Calculated properties

Task: estimate the r2SCAN+rVV10 result for the reaction O-H* + MoCp2H2 → O-MoH2(C5H5)* + CpH (MoCp2H2 = bis(cyclopentadienyl)dihydridomolybdenum) on TiN(111) terminated by a full O overlayer where the next N plane would sit, with one H per three O (surface cell area 0.93 nm²) (remark: not checked against measurements).
Answer: reaction energy from the separated reactants to the separated products 0.54 eV

Task: estimate the r2SCAN+rVV10//rev-vdW-DF2 result for Al(C2H5)Br2 adsorbed on an aluminum-terminated γ-TiAl(110) slab (remark: the same calculation in rev-vdW-DF2 missed its lab check on binding energies; the slab's lower magnetic state isn't used).
Answer: harmonic free energy of adsorption at 10 Pa and 200 °C -0.61 eV, harmonic free energy of adsorption at 10 Pa and 300 °C -0.34 eV and harmonic free energy of adsorption at 10 Pa and 400 °C -0.06 eV